First-principles data

PrCoC2 (Cc) | r2SCAN (remark: 4f moments left out; the magnetic order is undecided) | magnetic moment per atom 0.00 μB/atom
K2TiSi3O9 (P63/m, #176) | r²SCAN+rVV10 | magnetic moment per atom 0.00 μB/atom
intermetallic HfTa3Co2 (Fmm2, #42) | r2SCAN | magnetic moment per atom 0.00 μB/atom
neodymium orthoborate (Pnma, #62) | r2SCAN (remark: 4f moments left out) | magnetic moment per atom 0.00 μB/atom
antimony selenoiodide (Pnma, #62) | r²SCAN+rVV10 | magnetic moment per atom 0.00 μB/atom
Sc5SbTe5 (Cm, #8) | r2SCAN | magnetic moment per atom 0.00 μB/atom
intermetallic LaMgSn2 (I-42m, #121) | r2SCAN | magnetic moment per atom 0.00 μB/atom
VSbO5 (P212121, #19) | r²SCAN+U | magnetic moment per atom 0.00 μB/atom
Fe3CrV4O16 (iron chromium vanadium oxide) (C2, #5) | r²SCAN+U | magnetic moment per atom 0.00 μB/atom
intermetallic Ba2AgZn3 (Fmmm, #69) | r2SCAN | magnetic moment per atom 0.00 μB/atom
PtSnSb (platinum tin antimonide) (P2/m, #10) | r2SCAN | magnetic moment per atom 0.00 μB/atom
Zr4As3 (zirconium arsenide) (I-43d, #220) | r²SCAN+rVV10 | magnetic moment per atom 0.00 μB/atom
Zn6GeSi2Se12 (I-42m, #121) | r2SCAN | magnetic moment per atom 0.00 μB/atom
α-SnSe (Pnma) | rev-vdW-DF2 | magnetic moment per atom 0.00 μB/atom
CaSbF5 (Cmcm) | r²SCAN+rVV10 | magnetic moment per atom 0.00 μB/atom
Bi31NiO32Se16 (P4mm, #99) | r2SCAN (remark: the magnetic order is undecided) | magnetic moment per atom 0.01 μB/atom
beta-Sr2CrO4 | r²SCAN+U (remark: the magnetic order is undecided) | magnetic moment per atom 0.00 μB/atom
ScZr3N4 (scandium zirconium nitride) (Pm-3m, #221) | r²SCAN+rVV10 | magnetic moment per atom 0.00 μB/atom
intermetallic NaLi2Bi (P-3m1, #164) | r²SCAN+rVV10 | magnetic moment per atom 0.00 μB/atom
BaMo6Te3S3 (P-6, #174) | r²SCAN+rVV10 | magnetic moment per atom 0.00 μB/atom
ZrNiSi (zirconium nickel silicide) (Pnma, #62) | r²SCAN+rVV10 | magnetic moment per atom 0.00 μB/atom
Pb2SiO6 (Ibam) | r2SCAN | magnetic moment per atom 0.00 μB/atom
Pr3Si2O7Cl3 (P21, #4) | r²SCAN+rVV10 (remark: 4f moments left out) | magnetic moment per atom 0.00 μB/atom
PrNiBi (F-43m) | HSE06 (remark: 4f moments left out) | magnetic moment per atom 0.00 μB/atom